First-principles data

At the PBE+D3(BJ) level, Al<sub>2</sub>AsO<sub>8</sub>P (P222) ((100) plane strained biaxially by -1.6%) shows a hole mass (harmonic mean over directions) of 4.517 m_e, an energy relative to the unstrained cell of 3.200 meV/atom and a mean in-plane stress, positive in tension of -1.865 GPa.
According to DFT-PBEsol, ordered Hf<sub>0.5</sub>Ti<sub>0.5</sub>GeO<sub>4</sub> (I-4) (remark: doubtful) has a hole mass (harmonic mean over directions) of 3.567 m_e.
At the DFT-PBEsol level, Al<sub>3</sub>AsSb<sub>2</sub> (P3m1) shows a hole mass (harmonic mean over directions) of 0.181 m_e, a shear modulus (Hill average) of 31.10 GPa, a Young's modulus (Hill average) of 79.15 GPa, an elastic constant C11 of 104.0 GPa and an elastic constant C12 of 36.43 GPa.
At the GLLB-SC level, Cd<sub>6</sub>S<sub>5</sub>Se (P3m1) (+1.6% biaxial strain parallel to (10-10), zero out-of-plane strain) shows a hole mass (harmonic mean over directions) of 0.476 m_e.
According to PBE+D3(BJ), ordered Mo<sub>0.5</sub>W<sub>0.5</sub>Se<sub>2</sub> (P-3m1) (uniaxially strained by +2.4% along [11-20], zero transverse strain) has a hole mass (harmonic mean over directions) of 0.880 m_e, an energy relative to the unstrained cell of 6.231 meV/atom and a uniaxial stress, positive in tension of 4.192 GPa.
At the DFT-PBE level, ordered Pb<sub>2</sub>Hf<sub>0.5</sub>Zr<sub>0.5</sub>SnO<sub>6</sub> (Amm2) ((100) plane strained biaxially by +1%) shows a hole mass (harmonic mean over directions) of 0.650 m_e.
At the DFT (LDA) level, GeSiO4 (Cmmm) (at 3 GPa) shows a hole mass (harmonic mean over directions) of 1.232 m_e.
At the rev-vdW-DF2 level, B<sub>3</sub>N<sub>4</sub>Sc (Imm2) (under 3 GPa) (remark: doubtful) shows a hole mass (harmonic mean over directions) of 0.933 m_e.
At the DFT-PBE level, GeO<sub>4</sub>Zr (Pmc2<sub>1</sub>) shows a hole mass (harmonic mean over directions) of 3.062 m_e.
According to DFT (r2SCAN), Cs<sub>2</sub>S<sub>3</sub> (Cmc2<sub>1</sub>) (with the lattice vectors of Cs<sub>2</sub>Se<sub>3</sub>) (remark: doubtful) has a hole mass (harmonic mean over directions) of 6.676 m_e.
According to DFT-PBE, AlNbO<sub>6</sub>Sr<sub>2</sub> (P4/mmm) has a hole mass (harmonic mean over directions) of 1.340 m_e.
According to vdW-DF-cx, Al<sub>2</sub>LaO<sub>6</sub>Y (R32) (+3.6% strain applied along the [11-20] axis) (remark: doubtful: the cells may differ in a second way, such as a distortion that only some of them made, so their differences needn't come from the stated change) has a hole mass (harmonic mean over directions) of 1.083 m_e.